Relaxed structures from a DFT study of these cases:
- N on Si's site with added H near the interface of SiO2 on Si(001) (model 3)
- N on Si's site near the interface of SiO2 on Si(001) (model 3)

They can include metastable forms and reference structures, such as a clean host or a free molecule. Learned potentials proposed many of the starting structures, and made any amorphous part.

A periodic cell (H7NO69Si132), relaxed in r2SCAN:
209
Lattice="10.8886 0 0 0 10.8886 0 0.5359 0.1607 30.0152" pbc="T T T"
O 8.306 2.684 0.246
O 2.798 8.177 0.161
Si 4.386 4.094 0.631
Si 1.645 7.083 0.613
Si 3.922 9.3 0.625
Si 1.282 1.272 0.723
Si 9.127 9.092 0.735
Si 7.232 1.546 0.779
Si 9.424 3.759 0.818
Si 7.438 7.366 0.764
Si 2.799 5.388 1.854
Si 5.559 8.187 1.946
Si 2.816 0.013 1.978
Si 8.305 5.499 1.961
Si 0.067 8.186 1.972
Si 5.651 2.749 2.059
Si 8.275 10.821 2.104
Si 10.911 2.598 2.174
Si 4.204 1.363 3.343
Si 1.463 4.062 3.33
Si 4.196 6.74 3.266
Si 6.96 4.143 3.397
Si 9.684 6.767 3.385
Si 1.432 9.545 3.351
Si 6.815 9.539 3.422
Si 9.606 1.246 3.521
Si 2.818 8.122 4.643
Si 2.82 2.708 4.708
Si 0.125 5.401 4.748
Si 5.524 5.438 4.724
Si 8.24 8.13 4.711
Si 8.257 2.708 4.763
Si 0.111 10.819 4.822
Si 5.498 10.897 4.781
Si 1.463 1.343 6.11
Si 6.881 1.363 6.122
Si 9.638 4.039 6.114
Si 4.173 4.068 6.087
Si 1.48 6.787 6.076
Si 6.878 6.78 6.105
Si 4.133 9.481 6.079
Si 9.593 9.467 6.12
Si 10.97 8.11 7.449
Si 5.519 2.713 7.466
Si 10.974 2.672 7.488
Si 2.816 5.425 7.459
Si 8.241 5.388 7.451
Si 5.5 8.138 7.464
Si 2.787 10.838 7.461
Si 8.241 10.86 7.467
Si 4.159 1.329 8.787
Si 1.453 4.05 8.813
Si 9.604 6.748 8.796
Si 1.409 9.486 8.831
Si 6.865 9.5 8.818
Si 9.599 1.31 8.864
Si 6.889 4.037 8.854
Si 4.144 6.783 8.865
Si 8.239 8.111 10.142
Si 8.22 2.647 10.245
Si 2.812 2.675 10.157
Si 5.534 5.415 10.201
Si 10.95 5.387 10.152
Si 2.74 8.141 10.23
Si 10.947 10.818 10.231
Si 5.493 10.872 10.157
Si 1.464 1.319 11.529
Si 4.174 4.021 11.529
Si 9.618 4.046 11.545
Si 4.118 9.564 11.534
Si 6.826 1.257 11.606
Si 1.346 6.739 11.57
Si 6.9 6.789 11.552
Si 9.559 9.422 11.57
Si 2.782 5.381 12.834
Si 5.503 8.204 12.826
Si 10.996 2.669 12.861
Si 8.26 5.405 12.917
Si 8.131 10.679 12.949
Si 5.484 2.664 12.956
Si 10.8 8.008 12.998
Si 2.784 10.895 12.975
Si 9.551 1.256 14.067
Si 4.159 6.806 14.085
Si 1.463 4.044 14.234
Si 6.888 4.055 14.242
Si 1.385 9.393 14.173
Si 4.135 1.382 14.421
Si 9.404 6.701 14.54
Si 6.757 9.355 14.46
Si 5.793 5.779 15.415
Si 10.873 10.761 15.409
Si 8.362 2.677 15.483
Si 2.845 8.144 15.508
Si 11.028 5.378 15.642
Si 3.03 3.049 15.727
Si 5.541 10.926 15.761
Si 7.413 7.467 16
O 1.074 0.879 16.113
H 8.714 8.8 16.383
Si 10.063 3.616 16.82
Si 4.239 4.756 16.796
Si 7.258 1.251 16.944
Si 1.759 6.595 16.869
Si 4.218 9.394 16.944
Si 9.439 9.911 17.08
Si 0.838 2.023 17.241
O 2.332 2.673 17.221
O 3.012 5.675 17.396
O 8.34 0.14 17.521
N 7.127 7.502 17.864
H 3.338 10.086 17.936
O 4.952 4.058 18.071
O 6.848 2.225 18.193
H 9.595 3.961 18.182
O 1.061 7.278 18.174
Si 5.75 8.407 18.429
O 10.095 9.192 18.38
O 0.366 1.211 18.561
O 7.417 4.853 18.643
Si 6.33 3.645 18.783
O 9.493 6.622 18.824
Si 7.887 6.378 19.014
Si 10.639 7.768 18.964
O 6.141 9.82 19.205
O 5.042 7.473 19.586
Si 10.994 1.233 20.153
O 5.939 3.377 20.318
O 9.404 1.189 20.525
O 11.09 8.091 20.485
O 4.857 0.945 20.561
O 7.658 6.518 20.634
Si 5.732 10.48 20.635
O 0.768 2.598 20.675
O 0.76 10.758 20.754
O 3.361 3.027 20.939
Si 4.857 2.474 21.115
Si 4.657 7.755 21.144
O 1.668 4.985 21.391
O 3.136 7.277 21.419
O 4.876 9.343 21.428
Si 10.981 9.427 21.403
O 7.096 10.902 21.375
Si 1.893 3.366 21.537
Si 8.656 0.248 21.628
O 9.396 9.698 21.624
Si 7.093 6.258 22.148
O 5.612 6.906 22.133
Si 2.425 6.103 22.283
O 7.045 4.693 22.601
O 5.352 2.593 22.656
O 0.81 9.185 22.816
O 1.681 2.822 23.039
O 8.817 0.929 23.074
O 3.568 5.28 23.087
O 7.94 7.04 23.288
O 1.457 6.735 23.405
Si 6.298 3.579 23.534
H 2.104 3.256 23.787
Si 0.78 8.08 23.988
O 7.311 2.632 24.367
O 10.179 7.713 24.423
Si 8.123 1.235 24.491
O 5.399 4.365 24.633
Si 3.982 5.13 24.634
Si 8.679 7.254 24.713
O 7.167 10.868 24.925
O 2.795 4.222 25.288
O 4.09 6.571 25.342
O 1.545 8.671 25.26
O 9.334 1.43 25.542
O 8.69 5.843 25.533
O 8.013 8.434 25.613
O 5.481 8.819 25.709
Si 6.908 9.586 25.901
H 2.931 10.653 26.002
O 0.784 2.697 26.119
Si 4.597 7.656 26.434
Si 2.235 9.458 26.488
Si 10.193 2.238 26.636
Si 2.06 3.576 26.58
O 9.392 3.616 26.968
Si 8.98 5.189 26.99
O 3.322 8.399 27.107
O 3.133 2.617 27.31
O 5.312 4.138 27.415
O 6.939 10.175 27.418
O 5.461 6.822 27.534
O 1.637 4.777 27.568
O 1.114 9.922 27.567
O 5.373 1.426 27.737
O 10.196 6.034 27.682
O 10.41 1.194 27.867
O 7.631 5.32 27.863
Si 4.577 2.807 28.003
Si 6.045 5.423 28.111
Si 6.148 0.209 28.49
Si 0.581 5.511 28.546
Si 11.042 10.754 28.573
O 9.913 9.748 29.178
O 1.377 6.702 29.293
H 7.677 7.294 29.347
O 5.092 10.165 29.297
O 7.203 0.903 29.49
O 4.408 3.098 29.589
O 10.896 4.426 29.594
H 2.343 2.378 29.748
O 5.758 5.337 29.713
O 0.97 0.313 29.891

A periodic cell (H7NO69Si132, charge +1, net moment 1 μB), relaxed in r2SCAN:
209
Lattice="10.8886 0 0 0 10.8886 0 0.5359 0.1607 30.0152" pbc="T T T"
O 2.815 8.193 0.14
O 8.322 2.709 0.232
Si 1.661 7.106 0.594
Si 3.928 9.321 0.606
Si 1.284 1.268 0.7
Si 4.395 4.102 0.65
Si 7.454 7.368 0.736
Si 9.139 9.087 0.721
Si 7.25 1.572 0.761
Si 9.443 3.766 0.824
Si 2.812 5.41 1.835
Si 8.327 5.514 1.939
Si 0.092 8.207 1.949
Si 5.58 8.205 1.903
Si 2.833 0.031 1.955
Si 5.682 2.767 2.054
Si 8.303 10.839 2.065
Si 0.048 2.603 2.161
Si 4.225 6.76 3.226
Si 4.234 1.376 3.304
Si 1.489 4.077 3.293
Si 9.721 6.781 3.343
Si 1.459 9.562 3.322
Si 6.994 4.163 3.375
Si 6.844 9.556 3.369
Si 9.632 1.25 3.491
Si 2.858 8.144 4.599
Si 8.285 8.157 4.644
Si 5.538 0.027 4.729
Si 2.861 2.731 4.654
Si 8.298 2.727 4.724
Si 0.165 5.421 4.7
Si 5.562 5.467 4.683
Si 0.146 10.834 4.787
Si 1.511 1.366 6.043
Si 4.215 4.086 6.027
Si 1.526 6.801 6.02
Si 6.938 6.815 6.031
Si 4.184 9.503 6.019
Si 6.919 1.38 6.067
Si 9.689 4.062 6.054
Si 9.632 9.478 6.068
Si 0.147 2.702 7.412
Si 5.563 2.737 7.403
Si 2.868 5.443 7.395
Si 8.301 5.428 7.368
Si 0.135 8.126 7.385
Si 5.574 8.173 7.385
Si 2.845 10.872 7.384
Si 8.285 10.881 7.401
Si 4.201 1.359 8.724
Si 1.514 4.062 8.747
Si 6.949 4.081 8.746
Si 9.665 6.766 8.73
Si 1.48 9.511 8.733
Si 9.665 1.336 8.76
Si 4.238 6.798 8.754
Si 6.916 9.534 8.761
Si 2.87 2.702 10.11
Si 8.292 2.703 10.105
Si 5.603 5.435 10.11
Si 11.021 5.405 10.083
Si 8.298 8.135 10.063
Si 2.864 8.174 10.087
Si 5.542 10.915 10.098
Si 11.023 10.854 10.109
Si 1.529 6.747 11.395
Si 9.648 9.467 11.427
Si 1.516 1.32 11.452
Si 6.882 1.378 11.463
Si 9.689 4.043 11.453
Si 4.26 4.051 11.457
Si 6.961 6.806 11.462
Si 4.178 9.585 11.462
Si 11.049 8.099 12.747
Si 8.242 10.829 12.73
Si 11.047 2.663 12.79
Si 2.906 5.428 12.77
Si 8.298 5.399 12.815
Si 5.563 8.198 12.757
Si 5.574 2.736 12.911
Si 2.826 10.894 12.907
Si 9.587 1.297 14.028
Si 9.877 6.573 14.038
Si 1.59 4.011 14.086
Si 4.216 6.869 14.098
Si 6.791 9.632 14.117
Si 1.44 9.429 14.162
Si 4.205 1.369 14.3
Si 6.942 4.144 14.259
Si 10.642 10.551 15.339
Si 8.343 2.664 15.458
Si 11.152 5.305 15.514
Si 5.827 5.876 15.473
Si 2.858 8.149 15.536
Si 3.055 2.969 15.642
Si 5.56 10.888 15.694
O 0.644 0.482 16.441
H 8.617 6.469 16.44
Si 7.46 7.41 16.566
Si 10.076 3.604 16.703
Si 4.265 4.687 16.776
Si 1.776 6.528 16.843
Si 8.975 9.46 16.756
Si 7.241 1.18 16.906
O 2.251 2.402 16.983
Si 4.288 9.351 16.967
Si 0.717 1.893 17.23
O 8.217 10.808 17.341
O 3.017 5.587 17.37
H 3.417 10.188 17.847
O 4.986 3.94 18.012
H 9.638 4.086 18.03
O 9.85 8.843 17.994
O 0.951 7.082 18.126
O 6.86 2.097 18.208
N 6.977 7.368 18.272
O 0.343 1.499 18.73
Si 5.623 8.353 18.683
Si 6.293 3.49 18.842
O 7.39 4.693 18.835
Si 10.51 7.632 18.862
O 9.416 6.441 19.001
Si 7.825 6.21 19.272
O 6.011 9.779 19.403
O 4.772 7.488 19.77
Si 10.864 1.32 20.277
O 5.792 3.207 20.333
O 10.993 8.2 20.288
O 9.257 1.206 20.553
O 4.654 0.852 20.723
Si 5.609 10.448 20.836
O 0.627 10.803 20.773
O 7.605 6.402 20.856
O 0.56 2.626 20.983
O 3.204 2.996 20.989
Si 4.683 2.404 21.201
Si 10.86 9.427 21.331
Si 4.517 7.731 21.36
O 6.975 10.959 21.512
O 1.558 4.973 21.558
O 9.27 9.678 21.567
Si 8.559 0.243 21.672
Si 1.789 3.356 21.714
O 2.993 7.3 21.651
O 4.826 9.296 21.676
Si 6.977 6.18 22.332
O 5.495 6.818 22.261
Si 2.311 6.077 22.466
O 5.192 2.571 22.729
O 6.953 4.604 22.709
O 0.703 9.072 22.709
O 8.831 0.874 23.127
O 1.713 2.791 23.217
O 3.492 5.243 23.192
O 7.796 7.001 23.451
Si 6.194 3.487 23.617
O 1.339 6.69 23.593
H 2.171 3.227 23.943
Si 0.678 8.11 24
O 7.21 2.511 24.397
Si 8.1 1.166 24.531
O 10.064 7.822 24.454
O 5.343 4.298 24.73
Si 3.944 5.092 24.727
Si 8.626 7.237 24.816
O 7.184 10.766 24.936
O 1.471 8.816 25.195
O 2.762 4.181 25.365
O 4.071 6.542 25.404
O 9.281 1.427 25.599
O 8.753 5.802 25.568
O 7.942 8.342 25.786
O 5.425 8.824 25.754
Si 6.872 9.544 25.962
H 2.95 10.69 26.012
O 0.733 2.684 26.19
Si 4.535 7.664 26.474
Si 2.198 9.514 26.455
Si 2.009 3.557 26.648
Si 10.138 2.232 26.695
Si 8.954 5.179 27.046
O 9.347 3.605 27.054
O 3.226 8.401 27.079
O 3.078 2.607 27.396
O 6.916 10.197 27.447
O 5.222 4.189 27.454
O 1.09 9.98 27.543
O 1.605 4.803 27.581
O 5.388 6.867 27.609
O 5.37 1.475 27.729
O 7.568 5.346 27.848
O 10.143 6.035 27.771
O 10.349 1.202 27.934
Si 4.542 2.827 28.035
Si 5.992 5.457 28.136
Si 6.129 0.254 28.489
Si 0.57 5.532 28.575
Si 11.021 10.759 28.582
O 9.913 9.719 29.162
O 1.372 6.736 29.291
H 7.709 7.295 29.318
O 5.059 10.221 29.287
O 7.189 0.938 29.489
O 4.413 3.091 29.631
O 10.951 4.43 29.635
H 2.328 2.358 29.706
O 5.763 5.351 29.745
O 0.95 0.293 29.912

A periodic cell (H7NO69Si132, charge +1, net moment 1 μB), relaxed in r2SCAN:
209
Lattice="10.8886 0 0 0 10.8886 0 0.5359 0.1607 30.0152" pbc="T T T"
O 2.798 8.182 0.168
O 8.312 2.686 0.252
Si 4.382 4.092 0.615
Si 1.643 7.085 0.597
Si 3.924 9.304 0.616
Si 1.279 1.269 0.706
Si 7.433 7.364 0.749
Si 9.122 9.093 0.714
Si 7.233 1.548 0.764
Si 9.432 3.764 0.807
Si 2.799 5.389 1.853
Si 5.561 8.187 1.944
Si 2.815 0.017 1.976
Si 8.301 5.502 1.959
Si 0.061 8.19 1.967
Si 5.646 2.748 2.056
Si 8.276 10.82 2.1
Si 10.921 2.601 2.17
Si 4.204 1.364 3.337
Si 1.463 4.067 3.326
Si 4.193 6.742 3.255
Si 1.429 9.547 3.337
Si 6.955 4.143 3.385
Si 9.682 6.771 3.378
Si 6.816 9.54 3.415
Si 9.605 1.252 3.504
Si 2.817 8.124 4.644
Si 2.82 2.71 4.711
Si 0.125 5.405 4.749
Si 5.521 5.44 4.724
Si 8.242 8.135 4.717
Si 8.255 2.711 4.763
Si 0.108 10.819 4.819
Si 5.499 10.899 4.782
Si 1.459 1.342 6.101
Si 6.882 1.365 6.119
Si 9.636 4.043 6.106
Si 4.173 4.07 6.084
Si 1.48 6.788 6.074
Si 6.876 6.781 6.094
Si 4.133 9.482 6.072
Si 9.595 9.473 6.12
Si 5.519 2.715 7.474
Si 10.97 2.672 7.488
Si 2.815 5.426 7.468
Si 8.236 5.391 7.45
Si 5.499 8.136 7.464
Si 10.976 8.113 7.46
Si 2.785 10.837 7.461
Si 8.241 10.866 7.478
Si 4.155 1.325 8.78
Si 1.447 4.048 8.809
Si 9.597 6.751 8.789
Si 1.417 9.488 8.838
Si 6.865 9.494 8.812
Si 9.599 1.32 8.87
Si 6.888 4.046 8.854
Si 4.148 6.785 8.866
Si 2.808 2.671 10.156
Si 5.537 5.422 10.217
Si 10.937 5.385 10.15
Si 2.755 8.142 10.248
Si 8.237 8.11 10.151
Si 10.948 10.821 10.238
Si 5.487 10.858 10.153
Si 8.22 2.667 10.258
Si 1.467 1.317 11.531
Si 4.167 4.02 11.52
Si 6.818 1.256 11.578
Si 9.609 4.07 11.571
Si 1.337 6.737 11.55
Si 6.906 6.795 11.573
Si 9.559 9.424 11.569
Si 4.143 9.553 11.562
Si 2.754 5.369 12.82
Si 5.469 2.642 12.934
Si 10.991 2.668 12.862
Si 5.54 8.207 12.887
Si 8.129 10.703 12.93
Si 8.268 5.446 12.973
Si 10.822 8.016 12.991
Si 2.786 10.886 12.981
Si 9.556 1.25 14.055
Si 4.111 6.81 14.058
Si 1.446 4.039 14.238
Si 6.9 4 14.203
Si 1.394 9.39 14.18
Si 4.128 1.371 14.419
Si 6.809 9.415 14.493
Si 9.454 6.767 14.58
Si 5.619 5.588 15.325
Si 10.811 10.697 15.405
Si 8.362 2.655 15.48
Si 2.84 8.13 15.53
Si 2.978 2.996 15.73
Si 11.031 5.374 15.659
H 6.625 6.606 15.775
Si 5.538 10.949 15.78
O 0.985 0.821 16.141
Si 7.986 8.065 16.225
Si 10.041 3.615 16.819
Si 4.17 4.667 16.835
Si 1.758 6.577 16.899
Si 4.229 9.391 16.943
Si 7.276 1.247 16.971
Si 9.334 9.779 17.025
O 2.283 2.61 17.212
Si 0.779 1.983 17.253
O 2.989 5.631 17.432
O 8.362 0.135 17.508
N 7.2 7.589 17.882
H 3.338 10.086 17.921
O 4.942 3.996 18.078
O 6.9 2.248 18.209
H 9.551 3.969 18.168
O 1.082 7.272 18.2
O 10.118 9.188 18.337
Si 5.782 8.439 18.429
O 11.209 1.218 18.59
O 7.379 4.905 18.621
Si 6.343 3.656 18.794
O 9.514 6.62 18.816
Si 7.905 6.408 19.018
Si 10.649 7.782 18.965
O 6.128 9.869 19.192
O 5.096 7.481 19.577
Si 10.973 1.258 20.182
O 5.956 3.396 20.329
O 11.086 8.117 20.486
O 4.842 0.974 20.561
O 9.386 1.227 20.557
O 7.69 6.522 20.64
Si 5.719 10.511 20.633
O 0.766 2.622 20.678
O 0.74 10.784 20.782
O 3.367 3.068 20.929
Si 4.856 2.501 21.119
Si 4.681 7.766 21.133
O 1.666 5.007 21.395
O 3.162 7.276 21.39
O 4.872 9.357 21.41
Si 10.956 9.447 21.409
O 7.075 10.934 21.384
Si 1.896 3.388 21.535
Si 8.637 0.264 21.638
O 9.366 9.709 21.603
O 5.639 6.93 22.13
Si 7.115 6.271 22.152
Si 2.441 6.123 22.273
O 7.053 4.708 22.611
O 5.346 2.617 22.66
O 0.766 9.204 22.831
O 1.696 2.832 23.034
O 8.814 0.917 23.095
O 3.581 5.298 23.082
O 7.969 7.052 23.288
O 1.485 6.77 23.395
Si 6.301 3.595 23.538
H 2.129 3.261 23.779
Si 0.786 8.093 23.994
O 7.309 2.641 24.371
Si 8.113 1.241 24.501
O 10.206 7.687 24.469
O 5.405 4.381 24.641
Si 3.985 5.141 24.63
Si 8.691 7.258 24.72
O 7.15 10.88 24.938
O 2.798 4.226 25.28
O 1.564 8.697 25.256
O 4.08 6.575 25.354
O 8.671 5.846 25.543
O 9.318 1.433 25.562
O 8.023 8.445 25.61
O 5.485 8.817 25.709
Si 6.909 9.587 25.897
H 2.947 10.674 26.023
O 0.78 2.701 26.112
Si 4.596 7.661 26.436
Si 2.248 9.473 26.489
Si 10.191 2.245 26.636
Si 2.057 3.58 26.564
O 9.398 3.623 26.983
Si 8.973 5.193 26.993
O 3.329 8.411 27.117
O 3.126 2.623 27.307
O 5.309 4.141 27.419
O 6.939 10.168 27.423
O 5.46 6.828 27.54
O 1.633 4.781 27.558
O 1.124 9.928 27.575
O 5.37 1.429 27.734
O 10.187 6.043 27.689
O 10.419 1.207 27.877
O 7.63 5.318 27.881
Si 4.571 2.809 27.992
Si 6.043 5.427 28.106
Si 6.148 0.211 28.477
Si 0.581 5.516 28.531
Si 11.043 10.758 28.565
O 9.907 9.75 29.166
O 1.379 6.706 29.284
H 7.667 7.29 29.336
O 5.093 10.175 29.3
O 7.202 0.907 29.484
O 4.4 3.094 29.585
O 10.907 4.437 29.597
H 2.335 2.366 29.722
O 5.753 5.34 29.714
O 0.952 0.302 29.907

A periodic cell (H7NO69Si132, charge +2), relaxed in r2SCAN:
209
Lattice="10.8886 0 0 0 10.8886 0 0.5359 0.1607 30.0152" pbc="T T T"
O 8.329 2.689 0.238
O 2.822 8.175 0.165
Si 4.365 4.081 0.61
Si 1.674 7.082 0.611
Si 3.937 9.296 0.634
Si 1.286 1.213 0.683
Si 7.245 1.551 0.742
Si 7.44 7.342 0.742
Si 9.131 9.056 0.718
Si 9.453 3.737 0.843
Si 2.81 5.385 1.854
Si 8.318 5.492 1.947
Si 5.577 8.177 1.935
Si 2.834 0.014 1.973
Si 5.659 2.749 2.026
Si 0.081 8.184 1.956
Si 8.287 10.814 2.064
Si 0.051 2.553 2.165
Si 4.209 6.743 3.247
Si 4.223 1.373 3.314
Si 1.471 4.054 3.302
Si 1.44 9.551 3.327
Si 6.964 4.146 3.363
Si 9.7 6.77 3.357
Si 6.831 9.544 3.388
Si 9.608 1.231 3.496
Si 2.837 8.137 4.615
Si 5.522 0.025 4.745
Si 2.844 2.722 4.677
Si 8.272 2.719 4.727
Si 0.144 5.408 4.713
Si 5.545 5.452 4.698
Si 8.266 8.146 4.672
Si 0.124 10.822 4.802
Si 4.194 4.085 6.049
Si 1.496 6.802 6.033
Si 4.158 9.505 6.033
Si 1.483 1.36 6.062
Si 6.897 1.383 6.084
Si 9.654 4.058 6.068
Si 6.908 6.8 6.055
Si 9.606 9.48 6.089
Si 5.54 2.741 7.429
Si 11.001 2.704 7.436
Si 8.267 5.415 7.403
Si 2.843 5.456 7.415
Si 10.995 8.132 7.408
Si 5.544 8.175 7.404
Si 2.817 10.873 7.411
Si 8.262 10.891 7.428
Si 4.175 1.367 8.743
Si 9.624 6.778 8.744
Si 9.633 1.349 8.801
Si 1.484 4.077 8.759
Si 6.915 4.072 8.801
Si 4.199 6.817 8.784
Si 1.441 9.521 8.762
Si 6.884 9.544 8.775
Si 2.843 2.725 10.124
Si 10.979 5.426 10.097
Si 5.565 5.461 10.142
Si 2.815 8.195 10.129
Si 8.271 8.157 10.085
Si 5.508 10.918 10.115
Si 8.249 2.687 10.183
Si 10.997 10.881 10.155
Si 1.474 6.757 11.427
Si 6.85 1.313 11.541
Si 1.495 1.368 11.488
Si 4.22 4.071 11.481
Si 9.666 4.067 11.479
Si 6.909 6.86 11.482
Si 9.618 9.486 11.466
Si 4.126 9.619 11.488
Si 11.026 2.709 12.839
Si 2.822 5.419 12.8
Si 8.27 5.463 12.819
Si 11.01 8.133 12.803
Si 5.498 8.259 12.772
Si 8.187 10.747 12.84
Si 5.529 2.734 12.917
Si 2.818 0.087 12.953
Si 9.549 1.309 14.022
Si 9.811 6.636 14.084
Si 4.156 6.865 14.059
Si 1.537 4.049 14.208
Si 6.933 4.133 14.201
Si 1.453 9.472 14.183
Si 6.801 9.474 14.314
Si 4.162 1.477 14.396
Si 8.392 2.758 15.436
Si 5.757 5.784 15.381
Si 10.871 10.841 15.371
Si 2.913 8.244 15.526
Si 11.112 5.447 15.59
Si 5.613 0.158 15.689
Si 3.05 3.087 15.819
O 1.05 1.073 15.987
Si 6.93 7.731 16.016
H 8.254 7.48 16.65
Si 10.023 3.77 16.798
Si 7.27 1.396 16.926
Si 4.221 4.845 16.88
Si 1.761 6.718 16.853
Si 4.505 9.377 16.875
Si 0.767 2.129 17.182
O 2.285 2.689 17.311
N 5.849 8.306 17.267
O 2.976 5.775 17.42
Si 9.846 10.592 17.494
O 8.357 0.314 17.578
O 6.812 2.409 18.115
H 9.521 4.155 18.135
O 0.906 7.359 18.084
H 3.851 9.8 18.141
O 4.918 4.242 18.205
O 10.893 0.971 18.354
O 9.971 9.275 18.395
Si 6.28 3.732 18.894
O 7.354 4.962 18.905
Si 6.212 8.088 18.928
O 9.357 6.759 18.971
Si 10.551 7.846 18.977
Si 7.838 6.424 19.496
O 6.381 9.615 19.529
O 4.91 7.462 19.701
Si 10.892 1.183 20.086
O 0.809 2.56 20.212
O 5.896 3.251 20.371
O 11.102 8.154 20.459
O 4.877 0.779 20.597
O 9.355 1.198 20.584
O 0.736 10.768 20.69
O 3.323 2.859 20.882
Si 5.79 10.354 20.857
Si 4.817 2.317 21.141
O 7.907 6.307 21.114
O 1.66 4.913 21.222
Si 1.826 3.289 21.301
Si 4.592 7.663 21.285
Si 10.998 9.441 21.434
O 3.052 7.248 21.514
O 4.921 9.224 21.648
O 7.086 10.923 21.632
O 9.423 9.735 21.68
Si 8.659 0.27 21.771
O 5.534 6.681 22.148
Si 2.311 6.005 22.248
Si 7.004 6.083 22.448
O 5.242 2.43 22.694
O 1.345 2.673 22.712
O 6.957 4.505 22.806
O 0.853 9.153 22.819
O 3.421 5.161 23.065
O 8.897 0.983 23.183
O 1.244 6.603 23.296
H 1.654 3.029 23.552
Si 6.146 3.38 23.655
O 7.586 6.936 23.676
Si 0.658 7.975 23.93
O 9.99 7.736 24.203
O 7.135 2.43 24.501
Si 8.101 1.137 24.59
Si 3.835 5.038 24.62
O 5.187 4.169 24.685
Si 8.639 7.19 24.868
O 7.258 10.669 24.905
O 2.601 4.203 25.253
O 4.048 6.496 25.278
O 1.37 8.421 25.29
O 8.879 5.77 25.615
O 9.243 1.391 25.692
O 5.524 8.708 25.674
H 2.75 10.501 25.729
O 8.079 8.326 25.882
Si 6.932 9.474 25.964
O 0.714 2.631 26.14
Si 4.567 7.586 26.369
Si 2.139 9.341 26.386
Si 1.977 3.538 26.58
Si 10.153 2.192 26.744
O 3.298 8.369 27.004
O 9.397 3.576 27.134
Si 9.001 5.151 27.104
O 3.096 2.609 27.278
O 5.293 4.106 27.416
O 6.889 10.162 27.43
O 5.389 6.773 27.51
O 1.103 9.878 27.516
O 1.579 4.744 27.568
O 5.322 1.412 27.736
O 7.59 5.323 27.854
O 10.155 6.019 27.86
O 10.428 1.154 27.961
Si 4.529 2.793 27.992
Si 6.006 5.399 28.099
Si 6.123 0.218 28.487
Si 0.602 5.491 28.606
Si 11.066 10.677 28.575
O 9.927 9.672 29.159
O 1.435 6.691 29.289
H 7.668 7.279 29.327
O 5.089 10.182 29.322
O 7.202 0.932 29.452
O 4.346 3.097 29.58
H 2.293 2.302 29.668
O 11.001 4.402 29.688
O 5.732 5.328 29.704
O 1.014 0.183 29.905
